SevenNet-0+D3(BJ) (machine-learned potential) run on MgSn5O6 (P4mm) finished: lowest q = 0 optical phonon frequency ν_opt (minus sign if imaginary) = 10.53 cm-1